DFT results

| Compound | Space group | Functional | Average Bader charge of Mg [e] | Average Bader charge of Pd [e] | Average Bader charge of Zn [e] |
|---|---|---|---|---|---|
| ordered Mg0.5Zn0.5Pd2 | C2/m, #12 | r2SCAN meta-GGA | 1.59 | -0.51 | 0.44 |